We ran RPA@r2SCAN on hexagonal CSe2 (P63/mmc) (pressure: 4 GPa) and found that its enthalpy relative to the P42/mnm structure is 734.4 meV/atom.